Q: What does mTASK give for CuMoTiHf(110) in P4mm, tetragonal (6.9 Å thick layer)?
A: The work function is 3.77 eV.

Q: What does r²SCAN give for LiCaAs in Pnma?
A: The mean atomic volume is 20.5 A^3/atom.

Q: What does SG4 give for a neutral native As interstitial in Ga3In4As4Sb3 in Cm, monoclinic (42-atom host supercell, chemical potentials taken from the elemental phases) (remark: doubtful: it includes the strain energy of another functional's geometry)?
A: The energy of formation is 1.51 eV.

Task: estimate the r²SCAN result for AlN(110) in P4_2/mnm, tetragonal (5.6 Å thick layer).
Answer: surface formation energy 2.60 J m⁻²

Q: What does LDA give for ordered In0.8Al0.2Sb in F222, orthorhombic?
A: The theoretical energy gap between occupied and unoccupied states is 0.000 eV.

Task: estimate the r²SCAN result for substitutional W on the Fe site in L10 FeNi (1-in-16 replacement).
Answer: a-axis length 2.512 Å, c 3.571 Å, average bond length at the dopant site (12 nearest neighbors) 2.541 Å and relative change in volume per atom 0.982 %

Task: estimate the BEEF-vdW result for Cu3AsTe4 in Pmn2_1, orthorhombic.
Answer: DOS within ~0.4 eV of EF 0.443 states/eV per atom

Task: estimate the HSE06 result for GaInAsSb in P4mm, tetragonal.
Answer: theoretical band-gap energy 0.00 eV

Task: estimate the PBEsol result for PtBaSi3(100) in I4mm, tetragonal (6.6 Å thick layer).
Answer: work function 3.72 eV

Task: estimate the AM05 result for a neutral Te vacancy (next to 2 Hf and 1 Ti) in a sheet of Hf2ZrTiTe8 (36-atom cell, from the pure elements) (remark: doubtful: it includes the strain energy of another functional's geometry).
Answer: energy of formation 2.08 eV

Task: estimate the PBEsol result for Sr4CaCdN2Bi2 in P4/mmm, tetragonal.
Answer: arithmetic mean of the Voigt and Reuss shear moduli 39.81 GPa, E_Hill 95.49 GPa, single-crystal elastic constant C11 104.0 GPa, single-crystal elastic constant C12 16.21 GPa, single-crystal elastic constant C13 31.38 GPa and single-crystal elastic constant C33 112.9 GPa

Task: estimate the r²SCAN+rVV10 result for In4PAsSb2(11-20) in P3m1, trigonal (4.4 Å thick layer).
Answer: EA 3.59 eV

Q: What does r²SCAN+D3(BJ)-ATM+SOC give for the (100) surface of Y2Sb in I4/mmm (6.6 Å film) (remark: doubtful: it includes the strain energy of another functional's geometry)?
A: The surface formation energy is 1.08 J m⁻².

Q: What does HSE06 give for substitutional Te on the Se site in ordered Mg0.75Zn0.25Se in P-43m, cubic (25% Te doping)?
A: The theoretical widest gap in the density of states around EF is 2.703 eV and the theoretical energy gap between occupied and unoccupied states is 2.703 eV.

Task: estimate the r²SCAN result for the (001) surface of TiAl2 in Pmmn (8.4 Å film).
Answer: average nearest-neighbor distance ⟨dNN⟩ 2.821 Å, film thickness t from the outermost nuclear positions 7.163 Å and min. internuclear distance 2.818 Å

Q: What does rVV10 give for a two-dimensional (2D) nanosheet of Ta2MnS6 in C2/m, monoclinic (2-layer-thick film)?
A: The energy of cleavage is 0.45 J m⁻².

Task: estimate the r²SCAN result for Al substituting for Si (next to 6 Sc and 3 Zr) in ScZrSi in P31m (1 in 18).
Answer: a-axis length 7.375 Å, c 3.769 Å, average bond length at the dopant site (9 nearest neighbors) 2.832 Å and relative change in volume per atom 0.478 %

Task: estimate the LDA result for VOF(001) in P4_12_12, tetragonal (6.1 Å thick layer) (remark: doubtful: it includes the strain energy of another functional's geometry).
Answer: surface formation energy 1.50 J m⁻²

Task: estimate the SCAN+rVV10 result for AlIn6P2As5 in R3m, rhombohedral (remark: doubtful: it includes the strain energy of another functional's geometry).
Answer: formation energy per atom -0.33 eV per atom

Q: What does PBEsol give for substitutional Cu on the Ni site in NiCo4Si5 in P4/m, tetragonal (1-in-4 replacement)?
A: The DOS within ~0.4 eV of EF is 0.548 states/eV per atom, the electron spin polarization in an energy window around EF is -3.19 %, the net magnetic moment of the simulation cell (spin only) is 2.156 Bohr magnetons and the largest local spin magnetic moment μ_spin is 0.150 Bohr magnetons.

Task: estimate the rev-vdW-DF2 result for a neutral Se vacancy (site 2 of 8) in ordered Cd0.875Zn0.125Se in Cm, monoclinic (32-atom host supercell, chemical potentials taken from the elemental phases) (remark: doubtful: it includes the strain energy of another functional's geometry).
Answer: energy of formation 2.35 eV

Q: What does r²SCAN give for Ge(101) in P4_2/mnm, tetragonal (H-passivated thin film, t = 9.7 Å)?
A: The EA is 3.43 eV.

Q: What does r²SCAN+SOC give for BaRhPt2Ga4 in R-3m?
A: The DOS within ~0.4 eV of EF is 0.391 states/eV per atom.

Task: estimate the r²SCAN result for Al4Ni3Ru2Ti in P4mm, tetragonal.
Answer: DOS within ~0.2 eV of EF 0.513 states/eV per atom